Q: What does DFT (r2SCAN) give for cubic Ti6Ga2O in Fm-3m, No. 225?
A: The mean phonon frequency (Ti) is 228 cm-1, the mean phonon frequency (Ga) is 167 cm-1 and the mean phonon frequency (O) is 446 cm-1.

Task: estimate the r2SCAN and HSE06 result for BaCuSi4O10 in P4/ncc.
Answer: highest polar longitudinal frequency 1294 cm-1